formula & symmetry & lab value & theory & computed energy gap [eV] \\
\hline
P$_2$O$_5$ (phosphoric anhydride) & #62 & P2O5 (amorphous): optical gap 8.6 eV (UV absorption edge) & HSE06 & 7.28 \\
RbSiNH$_4$F$_{14}$ & #82 & - & HSE06 & 6.54 \\
SrScIO$_6$ & #149 & - & HSE06 & 4.40 \\
Y$_2$ZnS$_4$ & #62 & - & HSE06 & 3.38 \\